DFT results

With r²SCAN ΔSCF on r²SCAN+rVV10 geometries, we obtain for a C atom (bonded to H and 2 C; one of 5 alike) of intact adsorbed aniline on Mo(110), with half a layer of O in threefold hollows (2×1) (coverage 0.89 per nm²) (remark: not checked against measurements) a core-level C 1s binding-energy shift (relative to C bonded to H and 2 C in gaseous aniline, 1.39 and 1.39 Å from its heavy neighbours, after adding the adsorbate-free surface's work function) of -0.55 eV, an initial-state part of the C 1s shift (relative to C bonded to H and 2 C in gaseous aniline, 1.39 and 1.39 Å from its heavy neighbours, after adding the adsorbate-free surface's work function) of 1.38 eV and a final-state (screening) part of the C 1s shift (relative to C bonded to H and 2 C in gaseous aniline, 1.39 and 1.39 Å from its heavy neighbours, after adding the adsorbate-free surface's work function) of -1.93 eV.
Calculations on an O atom (bonded to 1 In, 1 Ga and 2 Zn; 2.59 Å from the defect) at an O vacancy holding one H (charge -1; as H on metal; the missing O was bonded to 1 Ga and 2 Zn; nearest metals In at 1.6 Å, In at 1.8 Å, Zn at 1.9 Å, Zn at 3.5 Å and In at 3.6 Å) in amorphous In-Ga-Zn-O (In:Ga:Zn = 5:1:3) with LAK on r²SCAN geometries (remark: such values missed their lab check; a learned potential made the glass; it may ionize in a larger cell; metals trap two of the electrons, and in HSE06 such forms are almost never as stable as charge +1) yield a quadrupole coupling C_Q of ¹⁷O of -2.04 MHz.
Calculations on a rearranged form of amorphous InGaZnO4 with OH (1.16 nm² cell) with HSE06//r²SCAN+rVV10 (remark: one patch of a glass that a learned potential made) yield a highest occupied level of the slab's upper half (relative to vacuum) of -7.24 eV and a lowest unoccupied level of the slab's upper half (relative to vacuum) of -3.91 eV.
With PBEsol ΔSCF on r²SCAN+rVV10 geometries, we obtain for a C atom (in CH3Zn; bonded to 3 H and Zn) of reacted ZnMe2 (split into CH3Zn (on Ru) and CH3 (on Al and Ru)) on clean (110)-oriented RuAl surface (coverage 1.00 per nm²) (remark: its lab check passed, but had no case like this; other products may be lower) a core-level C 1s binding energy (from the Fermi level, calibrated to one measured line) of 283.08 eV.